First-principles data

Crystal; Space group; Case; Theory; Remark; Result
Sn2NiAuPd (11-20); P3m1; 8.7 Å slab; hybrid DFT (HSE06); doubtful; average DOS within approximately ±0.2 eV of the Fermi level 0.306 states/eV per atom
Al3Cu4W (110); P4/mmm; 3.9 Å slab; HSEsol; -; average DOS within approximately ±0.2 eV of the Fermi level 0.297 states/eV per atom
W5V4 (100); I4/mmm; 9.2 Å slab; hybrid DFT (HSE06); -; "average DOS within approximately ±0.2 eV of the Fermi level 0.601 states/eV per atom; spin polarization near the Fermi level 17.62 %; maximum local spin moment 2.119 Bohr magnetons"
Sn4CuNiCa2; Amm2; -; DFT-LDA; -; average DOS within approximately ±0.2 eV of the Fermi level 0.385 states/eV per atom
Rh2Ni3; -; (001) film, about 13 Å thick ({110} on the underlying cubic axes), with Cu for the outermost Ni; DFT (PBEsol); -; "average DOS within approximately ±0.2 eV of the Fermi level 1.567 states/eV per atom; spin polarization near the Fermi level -2.94 %; maximum local spin moment 0.602 Bohr magnetons"
BiZrY (100); I4/mmm; 4.3 Å slab; HSE03+SOC; -; average DOS within approximately ±0.2 eV of the Fermi level 1.264 states/eV per atom
AgSeO3; P21/m; -; r2SCAN+D3(BJ); -; average DOS within approximately ±0.2 eV of the Fermi level 0.658 states/eV per atom
MgZn2-type Ru2Y (10-10); -; 13.5 Å slab; hybrid DFT (HSE06); -; average DOS within approximately ±0.2 eV of the Fermi level 0.679 states/eV per atom
PuSrO4 (11-20); R-3m; 5.8 Å slab; PBEsol+SOC; doubtful: differences from other cells or methods may come from unequal k-meshes, smearings or other settings; "average DOS within approximately ±0.2 eV of the Fermi level 0.605 states/eV per atom; maximum local spin moment 2.838 Bohr magnetons; largest single-atom μ_orb (magnitude) 1.785 Bohr magnetons"
Sn4Pt2Rh; R-3m; -; DFT (r2SCAN); -; average DOS within approximately ±0.2 eV of the Fermi level 0.331 states/eV per atom
CaFe2SiP; I4mm; (100) surface, 7.7 Å film; DFT (r2SCAN); -; "average DOS within approximately ±0.2 eV of the Fermi level 0.448 states/eV per atom; spin polarization near the Fermi level 7.52 %; maximum local spin moment 2.269 Bohr magnetons"
Co8Mo (001); I4/mmm; 7.0 Å slab; DFT (PBEsol); doubtful; "average DOS within approximately ±0.2 eV of the Fermi level 1.328 states/eV per atom; spin polarization near the Fermi level -56.87 %; maximum local spin moment 1.624 Bohr magnetons"
ZrScN2; R-3m; -; hybrid DFT (HSE06); -; "average DOS within approximately ±0.2 eV of the Fermi level 0.207 states/eV per atom; average band velocity magnitude at EF 9.277 10⁵ m/s"
AgAuHf (100); P4/nmm; 8.6 Å slab; TM; -; average DOS within approximately ±0.2 eV of the Fermi level 0.672 states/eV per atom
Mo5Sc (010); Cmmm; 9.6 Å slab; r2SCAN+SOC; -; average DOS within approximately ±0.2 eV of the Fermi level 1.430 states/eV per atom
Sc3RuAl3Sn2; P-62m; (10-10) surface, 6.0 Å film; DFT (PBEsol); -; average DOS within approximately ±0.2 eV of the Fermi level 0.787 states/eV per atom
In3AuNi2Y3 (10-10); P-62m; 19.5 Å slab; vdW-DF2; doubtful; average DOS within approximately ±0.2 eV of the Fermi level 0.740 states/eV per atom
Zr2Mg (10-11); C2/m; 13.7 Å slab; DFT-LDA; -; average DOS within approximately ±0.2 eV of the Fermi level 0.949 states/eV per atom
AlNbCN; P3m1; (11-20) surface, 8.1 Å film; r2SCAN+SOC; -; average DOS within approximately ±0.2 eV of the Fermi level 0.233 states/eV per atom
HfGeTe (100); P4/nmm; 3.8 Å slab; SOGGA; -; average DOS within approximately ±0.2 eV of the Fermi level 0.748 states/eV per atom
ZnAg6Ca2 (0001); P-3m1; 12.1 Å slab; HSE12s; doubtful; average DOS within approximately ±0.2 eV of the Fermi level 0.245 states/eV per atom
ZnIr3; Imm2; -; DFT (PBEsol); -; "average DOS within approximately ±0.2 eV of the Fermi level 0.490 states/eV per atom; average band velocity magnitude at EF 5.268 10⁵ m/s"
Os2PuSi2 (100); I4/mmm; 4.1 Å slab; PBEsol+SOC; -; "average DOS within approximately ±0.2 eV of the Fermi level 1.784 states/eV per atom; maximum local spin moment 4.504 Bohr magnetons; largest single-atom μ_orb (magnitude) 2.601 Bohr magnetons"
ZrTi2Mn; P4/mmm; -; DFT (PBEsol); -; "average DOS within approximately ±0.2 eV of the Fermi level 1.209 states/eV per atom; average band velocity magnitude at EF 2.414 10⁵ m/s; Hill-averaged shear modulus GH 36.01 GPa; E_VRH 98.91 GPa; stiffness matrix element C11 250.4 GPa; stiffness matrix element C12 82.94 GPa"
AlZn3Ca (100); I4mm; 8.3 Å slab; hybrid DFT (HSE06); -; average DOS within approximately ±0.2 eV of the Fermi level 0.396 states/eV per atom
In2CuAgNi2 (11-20); P3m1; 4.3 Å slab; TM; -; average DOS within approximately ±0.2 eV of the Fermi level 0.739 states/eV per atom
Al5Ni2Ti (100); I4/mmm; 3.9 Å slab; HSE12s; -; average DOS within approximately ±0.2 eV of the Fermi level 0.616 states/eV per atom
Pd3Co3Fe2 (11-20); P3m1; 5.3 Å slab; hybrid DFT (HSE06); -; "average DOS within approximately ±0.2 eV of the Fermi level 0.238 states/eV per atom; spin polarization near the Fermi level 5.25 %; maximum local spin moment 3.399 Bohr magnetons"
Ni2PtFeMn2 (110); P4mm; 7.7 Å slab; DFT (r2SCAN); -; "average DOS within approximately ±0.2 eV of the Fermi level 0.471 states/eV per atom; spin polarization near the Fermi level -43.08 %; maximum local spin moment 4.289 Bohr magnetons"
LuNi; Pnma; (010) surface, 4.0 Å film; hybrid DFT (HSE06); -; average DOS within approximately ±0.2 eV of the Fermi level 0.300 states/eV per atom
Sn4Au4Cu3Ag (010); C2/m; 13.1 Å slab; r2SCAN+D3(BJ)-ATM; doubtful: the k-mesh, or the interpolation on it, may be too coarse; average DOS within approximately ±0.2 eV of the Fermi level 0.415 states/eV per atom
Cu2TiTe3; P21/m; sheet, 2 layers; DFT-LDA; -; average DOS within approximately ±0.2 eV of the Fermi level 0.247 states/eV per atom